HSE run on zinc-blende AlAs, interstitial B atom, charge +1 (remark: from a small supercell, whose images affect the defect strongly) finished: minimum boron–arsenic separation r_min = 1.84 Å, radial force constant of the shortest B–As pair = 24.6 eV/Å², minimum boron–aluminum separation r_min = 2.03 Å, radial force constant of the shortest B–Al pair = 13.7 eV/Å², B–Al distance (2nd to 4th nearest Al atoms) = 3.12 Å, bond-stretching force constant between boron and each of its 2nd to 4th closest aluminum atoms = 0.6 eV/Å²